η-Ti$_3$N$_2$
functional: r²SCAN
room-temperature resistivity: 41.8 micro-ohm cm